First-principles data

Calculations on SiGeO4 (P63mc) with LDA (remark: doubtful: the cell and its end members may not have kept one structure) yield an enthalpy of mixing ΔH_mix from the P63/mmc end members SiO2 and GeO2 of 3.466 meV per atom.